LDA gives the Sb_S defect (next to 3 In) in rhombohedral ZnIn2S4 (space group R3m) (25% Sb) (remark: doubtful) a net spin moment of the cell of 0.184 μB and a largest spin moment on one atom of 0.071 μB.

PBE gives the Vac_Si^{0} defect (site 2 of 8) in monoclinic Si8Ge7Sn (space group Cm) (48-atom cell) (remark: doubtful) a net spin moment of the cell of 0.219 μB and a largest spin moment on one atom of 0.034 μB.

PBE predicts that the Ti_Y defect in rhombohedral YBiAl2O6 (space group R32) (1 in 4) (remark: doubtful) has a net spin moment of the cell of 0.999 μB.

LAK gives the Ga_Si defect in low quartz (SiO2) (1 in 9) a net spin moment of the cell of 1 μB and a largest spin moment on one atom of 0.217 μB.

PBE predicts that a neutral Ni vacancy in perovskite KNiF3 (space group Pm-3m) (40-atom cell) (remark: doubtful) has a net spin moment of the cell of 0.114 μB and a largest spin moment on one atom of 1.604 μB.

TPSS predicts that a neutral Ga vacancy (site 4 of 5) in InGa5N6 (space group P1) (24-atom cell) has a net spin moment of the cell of 3 μB and a largest spin moment on one atom of 0.521 μB.

PBE gives the Sb_Sn defect in cubic Ba2ZrSnO6 (space group Fm-3m) (1 in 4) (remark: doubtful) a net spin moment of the cell of 0.406 μB and a largest spin moment on one atom of 0.112 μB.

PBEsol gives the Vac_O^{0} defect (next to 1 W) in tetragonal WMoO6 (space group P4cc) (32-atom cell) (remark: doubtful) a net spin moment of the cell of 0.214 μB and a largest spin moment on one atom of 0.033 μB.

PBE0 gives the N_C defect (site 4 of 5) in trigonal SiC (space group P3m1) (1 in 20) (remark: doubtful) a net spin moment of the cell of 0.500 μB and a largest spin moment on one atom of 0.008 μB.

SCAN predicts that the Vac_As^{0} defect in orthorhombic Al4P3As (space group Amm2) (under -1% of biaxial strain in the (001) plane, 32-atom cell) has a net spin moment of the cell of 1 μB and a largest spin moment on one atom of 0.071 μB.

PBEsol predicts that F substituting for O (site 2 of 3) in beta-Li3PO4 (space group Pmn21) (1 in 16) has a net spin moment of the cell of 0.999 μB and a largest spin moment on one atom of 0.281 μB.

AM05 gives the Vac_Hf^{0} defect in baddeleyite-type HfO2 (24-atom cell) a net spin moment of the cell of 4 μB and a largest spin moment on one atom of 0.794 μB.

PBE gives the Sb_Mo defect in 2H-MoS2 (12.5% Sb) (remark: doubtful) a net spin moment of the cell of 0.109 μB and a largest spin moment on one atom of 0.020 μB.

r²SCAN+rVV10 gives the Vac_Mn^{0} defect in orthorhombic MnSeO4 (space group Cmcm) (36-atom cell) (remark: not the ground state) a net spin moment of the cell of 23 μB and a largest spin moment on one atom of 3.960 μB.

PBEsol+U gives the Vac_F^{0} defect (site 3 of 4) in triclinic Na4CuPdF8 (space group P-1) (28-atom cell) a net spin moment of the cell of 3 μB and a largest spin moment on one atom of 0.772 μB.

r²SCAN+D4 gives the P_O defect in orthorhombic HgO (1 in 16) a net spin moment of the cell of 1 μB and a largest spin moment on one atom of 0.292 μB.

r²SCAN gives the Vac_Si^{0} defect (site 2 of 2) in monoclinic SnSi3O8 (space group C2/m) (48-atom cell) a net spin moment of the cell of 4 μB and a largest spin moment on one atom of 0.633 μB.

r²SCAN predicts that the W_Se^{0} defect in a sheet of WSe2 (36-atom cell) has a net spin moment of the cell of 2 μB and a largest spin moment on one atom of 1.048 μB.

r²SCAN gives B substituting for C (site 1 of 6) in TiSi5C6 (space group P3m1) (16.7% B) a net spin moment of the cell of 1 μB and a largest spin moment on one atom of 0.475 μB.

LDA predicts that the W_Ta defect (site 1 of 2) in monoclinic LaYTa2O8 (space group P2) (1 in 4) has a net spin moment of the cell of 1 μB and a largest spin moment on one atom of 0.614 μB.

RPBE predicts that Te substituting for Cl in Cs4F2ICl (space group P4/m) (1 in 4) has a net spin moment of the cell of 1 μB and a largest spin moment on one atom of 0.753 μB.

PBE predicts that the Zn_Tl defect in rhombohedral TlBiTe2 (space group R-3m) (1 in 7) (remark: doubtful) has a net spin moment of the cell of 0.241 μB and a largest spin moment on one atom of 0.058 μB.

HSE06 gives Bi substituting for Hf (8-fold site) in Hf3TiO8 (space group Fmm2) (1 in 6) (remark: doubtful) a net spin moment of the cell of 0.000 μB and a largest spin moment on one atom of 0.000 μB.

PBE predicts that the O_Cl defect in monoclinic Cu3TeS3Cl (space group Cm) (under +0.5% of biaxial strain in the (11-20) plane, 1 in 4) (remark: doubtful) has a net spin moment of the cell of 0.406 μB and a largest spin moment on one atom of 0.072 μB.